Simulation summary

Formula & Symmetry & Functional & Remark & Formation energy from the elements [eV/atom] \\
\hline
InYPb2Te5 & P21 & PET-OMAD-S (machine-learned potential) & - & -0.61 \\
Al3Ga2CuO8 & P1 & PBE & - & -2.18 \\
V3HfSi4 & Pmm2 & PBE & - & -0.31 \\
Au2SbAsO8 & C2 & SCAN & doubtful: it includes the strain energy of another functional's geometry & -0.81 \\
HfGeSi2Se8 & P3m1 & LDA & - & 0.10 \\
NbScSr2O6 & P4/mmm & PBE & - & -3.09 \\
Ta2NbWSe8 & P-1 & PBE & doubtful: it includes the strain energy of another functional's geometry & -0.48 \\
Co2PCl & P3m1 & PBE & doubtful: it includes the strain energy of another functional's geometry & -0.03 \\
SnRe3S6Se2 & Pm & optB88-vdW & - & -0.34 \\
AgSrSi3 & I4mm & PBE & - & -0.19 \\
YLuLa2O6 & Pm & MACE-MPA-0 (machine-learned potential) & - & -3.63 \\
TaNb2C3 & I4/mmm & RPBE & doubtful: it includes the strain energy of another functional's geometry & -0.65 \\
ordered W0.5Mo0.5S1.5Se0.5 & P3m1 & PBE+D3(BJ) & - & -0.89 \\
Al3Rh & P-6m2 & MACE-MPA-0 (machine-learned potential) & - & -0.41 \\
Ni13Nd4B4 & Cmmm & PBE & - & -0.33 \\
VW3Si5 & Imm2 & PBEsol & doubtful: it includes the strain energy of another functional's geometry & -0.27 \\
Hf4C3N & Pm-3m & PW91 & - & -1.27 \\
VCrO3 & R3c & r2SCAN & - & -2.53 \\
Ag2NbBaSb4 & P4mm & PBEsol & - & -0.17 \\
AgAu2Sn & F-43m & revTPSS & doubtful: it includes the strain energy of another functional's geometry & -0.07 \\
Cu2AuAsSe4 & P-42m & PET-MAD-S 1.6 (machine-learned potential) & - & -0.08 \\
Cu6Pt & R-3m & PBEsol & - & -0.02 \\
Ti3TaN4 & P-3m1 & PET-OMat-S (machine-learned potential) & - & -1.38 \\
Sc2LaN3 & P-3m1 & MS2 & doubtful: it includes the strain energy of another functional's geometry & -1.69 \\